Calculated properties

formula, space group, system, method, result
tetragonal Li2SrGeS4, "I-42m, no. 121", Li-site Co (Co_Li), r²SCAN with HSE06 band edges, 0–0 transition energy for hole capture starting from charge state 0 1.83 eV; Franck–Condon shift for hole capture at charge 0 0.38 eV; mean energy of the phonons coupled to hole capture by a centre of charge 0 34 meV; lower-bound Huang-Rhys factor for capture of a hole by the defect with charge 0 11.3; classical energy barrier for hole capture by multiphonon emission at charge 0 1.37 eV; photoluminescence peak energy for radiative recombination of a valence-band hole with the defect in charge state 0 1.45 eV
tetragonal barium copper sulfur fluoride, "P4/nmm, no. 129", vacant F site (Va_F), r²SCAN with HSE06 band edges, 0–0 transition energy for hole capture starting from charge state 0 1.96 eV; Franck–Condon shift for hole capture at charge 0 0.63 eV; mean energy of the phonons coupled to hole capture by a centre of charge 0 22 meV; lower-bound Huang-Rhys factor for capture of a hole by the defect with charge 0 29.0; classical energy barrier for hole capture by multiphonon emission at charge 0 0.71 eV; photoluminescence peak energy for radiative recombination of a valence-band hole with the defect in charge state 0 1.34 eV
cubic perovskite barium stannate, -, interstitial O (O_i), DFT-HSE06, "ZPL energy for electron capture by the +1 charge state 1.95 eV; relaxation energy for electron capture in charge state +1 1.10 eV; ⟨ħω⟩ (e⁻ capture, initial q = +1) 105 meV; lower bound on the electron–phonon coupling strength (Huang–Rhys S) for electron capture at defect charge +1 10.5; classical nonradiative multiphonon (NMP) barrier for electron capture in charge state +1 0.16 eV; PL peak position for radiative electron capture by the +1 charge state 0.85 eV"
PbSb2O6-type calcium metaantimonate, -, vacant Sb site (Va_Sb), r²SCAN with HSE06 band edges, 0–0 transition energy for hole capture starting from charge state -1 2.63 eV; Franck–Condon shift for hole capture at charge -1 0.94 eV; mean energy of the phonons coupled to hole capture by a centre of charge -1 49 meV; classical energy barrier for hole capture by multiphonon emission at charge -1 0.76 eV; photoluminescence peak energy for radiative recombination of a valence-band hole with the defect in charge state -1 1.69 eV; emission FWHM at 300 K for hole capture in charge state -1 0.59 eV